C14H14N2O2S2 (space group P-1) was studied in r2SCAN+rVV10, where its electron mass 8° off the ab-plane normal equals 3.4 m0 and its electron mass 8° off the [110] direction equals 4.6 m0. Within r2SCAN+U, Ba3 Mo1 O9 Zr2 (space group C2/m) is found to have an effective electron mass in the b direction of 0.48 m0 and an electron mass 35° off the ab-plane normal of 0.58 m0. Within r2SCAN+rVV10, C8H16N2O6Zn (space group P2_1/c) is found to have an electron mass 11° off the c-axis of 4.3 m0, an effective electron mass in the b direction of 6.2 m0 and an effective electron mass at 11° to the a* axis of 6.8 m0. Within r2SCAN+rVV10, Br8 O1 Ru2 (space group C2/m) is found to have an effective mass of electrons at an angle of 5° to the crystallographic a axis of 1.6 m0 and an electron mass 5° off the ab-plane normal of 12 m0. Within r2SCAN+rVV10, Cl8 H2 K1 Nb1 (space group P-1) is found to have an effective electron mass in the b direction of 3.7 m0, an effective mass of electrons at an angle of 22° to the crystallographic a axis of 7.2 m0 and an electron mass 20° off the ab-plane normal of 10 m0. CaNi2F6 (space group P-31m) was studied in r2SCAN+U, where its m_n* parallel to the (001) plane equals 10 m0 and its electron mass parallel to the c-axis equals 7.0 m0. Ag2 F6 Na1 Y1 (space group C2/m) was studied in r2SCAN, where its electron mass 4° off the c-axis equals 0.53 m0, its effective electron mass in the b direction equals 0.58 m0 and its effective electron mass at 4° to the a* axis equals 0.63 m0. Within r2SCAN, Cd1 O4 Rb2 Sn1 (space group I-4) is found to have a m_n* parallel to the (001) plane of 0.39 m0 and an electron mass parallel to the c-axis of 0.37 m0. Cs1 O8 Pa1 V2 (space group P-3m1) was studied in r2SCAN, where its m_n* parallel to the (001) plane equals 1.5 m0 and its electron mass parallel to the c-axis equals 23 m0. Within r2SCAN, Kurrol's salt (sodium metaphosphate) (space group P2_1/c) is found to have an effective electron mass in the b direction of 0.52 m0, an effective electron mass along a* of 0.53 m0 and an electron mass parallel to the c-axis of 0.54 m0. Be1 Te4 Zn3 (space group I-42m) was studied in r2SCAN+rVV10, where its m_n* parallel to the (001) plane equals 0.27 m0 and its electron mass parallel to the c-axis equals 0.28 m0. C9H7CrO3 (space group P-1) was studied in r2SCAN+rVV10, where its electron mass 3° off the [01−1] direction equals 4.2 m0 and its effective mass of electrons at an angle of 15° to the crystallographic a axis equals 35 m0. antimony orthophosphate (space group Cmcm) was studied in r2SCAN, where its electron mass parallel to the c-axis equals 0.45 m0, its electron effective mass along the a axis equals 1.4 m0 and its effective electron mass in the b direction equals 5.5 m0. Within r2SCAN, O5 Pu1 Y1 (space group C2/c) is found to have an electron mass 3° off the c-axis of 2.2 m0, an effective electron mass in the b direction of 3.0 m0 and an effective electron mass at 3° to the a* axis of 9.5 m0. H12 N6 Ni1 O4 (space group C2/m) was studied in r2SCAN+U+rVV10, where its effective mass of electrons at an angle of 5° to the crystallographic a axis equals 2.9 m0, its electron mass 5° off the ab-plane normal equals 12 m0 and its effective electron mass in the b direction equals 16 m0. Within r2SCAN+rVV10, Ge2 Na6 Se7 (space group C2/c) is found to have an electron mass 5° off the ab-plane normal of 0.44 m0 and an electron effective mass perpendicular to that direction of 0.38 m0.